Computed values

| crystal | space group | system | functional | surface energy [J/m²] |
|---|---|---|---|---|
| NiCuIn3 | P3m1 | (10-10) surface, no spin | r2SCAN+rVV10 | 1.11 |
| Fe4Co3Ir | Im-3m | (321) surface | r2SCAN | 2.70 |
| Ti₂AlC MAX phase | P6₃/mmc | (202̄1) surface plane | r2SCAN | 2.19 |
| trigonal Li₁₅Hf₈N₁₆ | P3m1 | (0001) surface plane | r2SCAN | 0.52 |
| tetragonal Zr₂Si | I4/mcm | (312) surface plane | r2SCAN | 2.13 |
| rhombohedral InAlO₃ | R3c | (011̄5) surface plane | r2SCAN | 1.71 |
| W3GaSi5 | C2 | (201) surface | r2SCAN | 2.04 |
| orthorhombic La₃NiBi | Pnma | (011) surface plane | r2SCAN | 0.79 |